DFT results

non-SCC DFTB (tight binding) run on orthorhombic tridymite (silicon(IV) oxide) (No. 20), +1.5% biaxial strain parallel to (001), zero out-of-plane strain finished: energy relative to the unstrained cell = 1.478 meV/atom, mean in-plane stress, positive in tension = 1.144 GPa
MACE-MPA-0 (machine-learned potential) run on cubic Pa3Sb4 (No. 220), [110] axis strained uniaxially by -1% finished: energy relative to the unstrained cell = 0.867 meV/atom, uniaxial stress, positive in tension = -1.039 GPa
rigid-ion Morse (force field) run on 2H-copper aluminum dioxide, (0001) in-plane biaxial strain of -2% finished: energy relative to the unstrained cell = 10.08 meV/atom, mean in-plane stress, positive in tension = -8.552 GPa
PET-OMat-S (machine-learned potential) run on hexagonal ZrNbN2 (No. 187), [11-20] axis strained uniaxially by +1.2% finished: energy relative to the unstrained cell = 1.928 meV/atom, uniaxial stress, positive in tension = 4.700 GPa
r2SCAN+D3(BJ) run on CuAu-ordered Al0.5Ga0.5N, (001) in-plane biaxial strain of -2% finished: energy relative to the unstrained cell = 8.163 meV/atom, mean in-plane stress, positive in tension = -6.220 GPa
PBE run on rhombohedral Cs6OCl4 (No. 167), +2% biaxial strain parallel to (0001), zero out-of-plane strain finished: energy relative to the unstrained cell = 1.935 meV/atom, mean in-plane stress, positive in tension = 0.427 GPa
PET-OMat-S (machine-learned potential) run on scheelite thorium orthogermanate, (001) in-plane biaxial strain of +1.5% finished: energy relative to the unstrained cell = 5.139 meV/atom, mean in-plane stress, positive in tension = 4.170 GPa
rigid-ion Morse (force field) run on cubic Sr2TiSnO6 (No. 225), (110) in-plane biaxial strain of +0.5% finished: energy relative to the unstrained cell = 0.640 meV/atom, mean in-plane stress, positive in tension = 1.597 GPa
PET-MAD-S 1.6 (machine-learned potential) run on HfTiB2 (Pmc21), +2% uniaxial strain along [100], other dimensions held finished: energy relative to the unstrained cell = 6.013 meV/atom, uniaxial stress, positive in tension = 8.050 GPa
PET-OMAD-S (machine-learned potential) run on rhombohedral indium gallium zinc oxide (InGaZnO4) (No. 160), (0001) in-plane biaxial strain of +1.5% finished: energy relative to the unstrained cell = 4.074 meV/atom, mean in-plane stress, positive in tension = 3.658 GPa
PET-MAD-S 1.6 (machine-learned potential) run on cubic dirubidium selenide, +2.4% biaxial strain parallel to (110), zero out-of-plane strain finished: energy relative to the unstrained cell = 5.056 meV/atom, mean in-plane stress, positive in tension = 0.735 GPa
CHGNet 0.3.0 (machine-learned potential) run on orthorhombic YVO3 (No. 74), +2% strain along the [010] axis, no transverse cell relaxation finished: energy relative to the unstrained cell = 2.166 meV/atom, uniaxial stress, positive in tension = 2.906 GPa